Si(110)/SiO2 system, Si dangling bond (backed by three Si, a centre of the Pb family) near the interface, 0.7 Å into the Si from interface 2, total charge 0, reaction: Si• + HF → Si-F + H by r2SCAN+rVV10 (remark: one path at one site in one model; the released atom ends up bonded, not free; an end point may not be fully relaxed; more than one step, with one saddle converged; the path dips below its start; not checked against measurements) → forward energy barrier 0.68 eV
an O vacancy near the interface of amorphous HfO2 on amorphous In3GaZn2O8, 6.4 Å into the amorphous In3GaZn2O8 from interface 1, total charge +1, reaction: H in the O vacancy → the vacancy + H on a nearby anion by HSE06 (remark: one path at one site in one model; not checked against measurements) → forward energy barrier 1.27 eV, reverse activation energy 0.68 eV, total-energy change from initial to final state 0.60 eV
nitrogen vacancy near the Si3N4/Si(001) interface, 0.3 Å into the amorphous Si3N4 from interface 1, total charge +1, reaction: among the atoms of the N vacancy + H2, a step that breaks H-H and forms Si-H, Si-N and Si-H by HISS (remark: one path at one site in one model; a more direct path may be much lower; not checked against measurements) → forward energy barrier 0.05 eV, reverse activation energy 2.59 eV
regular O atom near the a-HfO2/a-InGa3Zn2O8 interface, 4.0 Å into the amorphous InGa3Zn2O8 from interface 2, total charge +1, reaction: O-H → H on another O, sought towards the channel's middle by r²SCAN (remark: one path at one site in one model; may include a change elsewhere in the stack; not checked against measurements) → forward energy barrier 1.08 eV
near-interface oxygen vacancy in a-Al2O3/a-InGa3Zn2O8, 2.6 Å into the amorphous InGa3Zn2O8 from interface 1, total charge +2, reaction: H in the O vacancy + H on a nearby anion → the vacancy + H2 by HISS (remark: one path at one site in one model; may include a change elsewhere in the stack; not checked against measurements) → forward energy barrier 1.06 eV, reverse activation energy 0.20 eV, total-energy change from initial to final state 0.86 eV
an O vacancy near the interface of amorphous SiO2 on amorphous InGaZnO4 (model 2), 3.4 Å into the amorphous InGaZnO4 from interface 2, total charge 0, reaction: the O vacancy + H2 → 2 H on its cations by r²SCAN (remark: one path at one site in one model; not checked against measurements) → forward energy barrier 0.54 eV, reverse activation energy 0.84 eV, total-energy change from initial to final state -0.30 eV
regular Zn–O bond near the interface between amorphous InGaZnO4 and amorphous HfO2 on top of it, 0.4 Å into the amorphous HfO2 from interface 1, total charge 0, reaction: Zn-O + H2 → Zn-H + H-O by r²SCAN (remark: one path at one site in one model; the reactants have a lower arrangement; not checked against measurements) → forward energy barrier 0.77 eV
a regular Ge-Ge bond near the interface of nitrided GeO2 on Ge(001), 1.1 Å into the Ge from interface 2, total charge 0, reaction: among the atoms of Ge-Ge + HF, a step that breaks Ge-Ge and F-H and forms Ge-H, Ge-H and Ge-F by r2SCAN+rVV10 (remark: one path at one site in one model; a more direct path may be much lower; not checked against measurements) → forward energy barrier 1.70 eV, reverse activation energy 1.14 eV
a Si dangling bond (backed by three Si) near the interface of HfO2/SiO2 on Si(001), 0.6 Å into the Si from interface 4, the lower (001) face of Si against SiO2, total charge 0, reaction: Si• + H2 → Si-H + H by r²SCAN (remark: one path at one site in one model; the released atom ends up bonded, not free; an end point may not be fully relaxed; more than one step, with one saddle converged; the same calculation in HSE06 missed its lab check) → forward energy barrier 1.00 eV
a Si dangling bond (backed by two Si and one O) near the interface of SiO2 on Si0.75Ge0.25(001) strained to Si, 0.7 Å into the Si0.75Ge0.25 from interface 2, total charge 0, reaction: Si-H + HF → Si-F + H2 by r2SCAN+rVV10 (remark: one path at one site in one model; an end point may not be fully relaxed; not checked against measurements) → forward energy barrier 1.23 eV
regular B-N bond near the interface of h-BN on monolayer WSe2, 1.9 Å into the h-BN from interface 1, total charge 0, reaction: among the atoms of B-N + H2, a step that breaks H-H and forms B-H and N-H by RPBE (remark: one path at one site in one model; a more direct path may be much lower; may include a change elsewhere in the stack; not checked against measurements) → forward energy barrier 1.78 eV, reverse activation energy 0.51 eV
V_O near the m-HfO2(001)/a-SiO2 interface, 1.5 Å into the monoclinic HfO2 from interface 1, total charge +1, reaction: H in the O vacancy → the vacancy + H on a nearby anion by r²SCAN (remark: one path at one site in one model; not checked against measurements) → forward energy barrier 2.42 eV, reverse activation energy 0.46 eV, total-energy change from initial to final state 1.96 eV
As dangling bond with one As, one Ga and one In back-bond near the Al2O3/As-terminated In0.5Ga0.5As(001) interface, 1.3 Å into the In0.5Ga0.5As from interface 1, the upper As-terminated (001) face of In0.5Ga0.5As against Al2O3, total charge 0, reaction: As• + H2 → As-H + H by RPBE (remark: one path at one site in one model; the released atom ends up bonded, not free; the reactants have a lower arrangement; not checked against measurements) → forward energy barrier 0.87 eV
Si DB backed by three C atoms near the 4H-SiC(11-20)/SiO2 interface, 0.8 Å into the 4H-SiC from interface 2, total charge +1, reaction: Si-H + H on an anion → bare Si + H2 by r²SCAN (remark: one path at one site in one model; the H2 is bound to the site; the same calculation in HSE06 missed its lab check) → forward energy barrier 0.95 eV, reverse activation energy 0.14 eV, total-energy change from initial to final state 0.81 eV
an O vacancy near the interface of amorphous Al2O3 on amorphous InGaZn4O7, 0.1 Å into the amorphous Al2O3 from interface 1, total charge +2, reaction: H in the O vacancy + H on a nearby anion → the vacancy + H2 by HSE06 (remark: one path at one site in one model; an end point may not be fully relaxed; more than one step, with one saddle converged; the path dips below its start; not checked against measurements) → forward energy barrier 0.46 eV
near-interface oxygen vacancy in a-Al2O3/a-SiO2, 1.2 Å into the amorphous Al2O3 from interface 1, total charge 0, reaction: the O vacancy + H2 → 2 H on its cations by r2SCAN+rVV10 (remark: one path at one site in one model; not checked against measurements) → forward energy barrier 0.25 eV, reverse activation energy 2.68 eV, total-energy change from initial to final state -2.44 eV
regular O atom near the interface of amorphous Al2O3 on bixbyite In2O3(001), 1.9 Å into the amorphous Al2O3 from interface 2, total charge +1, reaction: O-H → H on another O, sought towards the channel's middle by HISS (remark: one path at one site in one model; not checked against measurements) → forward energy barrier 0.43 eV, reverse activation energy 0.89 eV, total-energy change from initial to final state -0.46 eV
near-interface Si dangling bond backed by three Si, Al2O3 on Si(001), 0.5 Å into the Si from interface 2, the lower (001) face of Si against Al2O3, total charge +1, reaction: Si-H + H on an anion → bare Si + H2 by HISS (remark: one path at one site in one model; the same calculation in HSE06 missed its lab check) → forward energy barrier 2.16 eV, reverse activation energy 0.34 eV, total-energy change from initial to final state 1.82 eV
regular Hf-O bond near the interface of amorphous HfO2 on monolayer MoS2, 2.1 Å into the amorphous HfO2 from interface 1, total charge 0, reaction: Hf-O + H2 → Hf-H + H-O by HSE06+D3(BJ) (remark: one path at one site in one model; not checked against measurements) → forward energy barrier 0.65 eV, reverse activation energy 0.24 eV, total-energy change from initial to final state 0.41 eV
O vacancy near the interface of Hf0.5Zr0.5O2/SiO2 on Si(001), 1.1 Å into the amorphous Hf0.5Zr0.5O2 from interface 2, the first interface of SiO2 with Hf0.5Zr0.5O2, total charge +1, reaction: H in the O vacancy → the vacancy + H on a nearby anion by r²SCAN (remark: one path at one site in one model; not checked against measurements) → forward energy barrier 3.07 eV, reverse activation energy 0.45 eV, total-energy change from initial to final state 2.62 eV
N-Ga2Al dangling bond near the polar Al0.25Ga0.75N/Si3N4 interfaces, 0.9 Å into the Al0.25Ga0.75N from interface 2, the N face, (000-1), of Al0.25Ga0.75N against Si3N4, total charge 0, reaction: N• + H2 → N-H + H by r2SCAN+rVV10 (remark: one path at one site in one model; the released atom ends up bonded, not free; not checked against measurements) → forward energy barrier 0.25 eV, reverse activation energy 0.82 eV, total-energy change from initial to final state -0.58 eV
regular Si-Si bond near the SiO2/Si0.5Ge0.5(001) interface with Si0.5Ge0.5 strained to Si, 1.6 Å into the Si0.5Ge0.5 from interface 1, total charge 0, reaction: among the atoms of Si-Si + H2O, a step that breaks Si-Si and O-H and forms Si-O, Si-H and Si-O by r2SCAN+rVV10 (remark: one path at one site in one model; a more direct path may be much lower; not checked against measurements) → forward energy barrier 2.42 eV, reverse activation energy 2.15 eV
N vacancy near the interface of Si3N4 on the polar faces of GaN, 6.0 Å into the GaN from interface 2, the N face, (000-1), of GaN against Si3N4, total charge +2, reaction: H in the N vacancy → the vacancy + H on a nearby anion by HSE06 (remark: one path at one site in one model; not checked against measurements) → forward energy barrier 2.37 eV
vacant oxygen site near the boundary between amorphous Al2O3 and the (-201) face of β-phase Ga2O3, 0.7 Å into the amorphous Al2O3 from interface 2, total charge +1, reaction: H in the O vacancy → the vacancy + H on a nearby anion by HSE06 (remark: one path at one site in one model; not checked against measurements) → forward energy barrier 2.42 eV